First-principles data

Within LDA+U, the (001) face of rutile-type vanadium(II) fluoride (film thickness 4.9 Å) is found to have an ionization potential of 2.88 eV.

Within TPSS, the (110) face of In2TeS (space group Pmn21, No. 31) (film thickness 7.8 Å) is found to have an ionization potential of 5.43 eV.

Within HSE06@PBE, the (110) face of rock-salt magnesia (film thickness 8.8 Å) is found to have an ionization potential of 5.96 eV. Experimentally, MgO (Fm-3m) has an ionisation energy of 6.7 eV (MIES).

Within WC, the (100) face of In2Ga3P5 (space group Imm2, No. 44) (film thickness 6.0 Å) is found to have an ionization potential of 5.37 eV.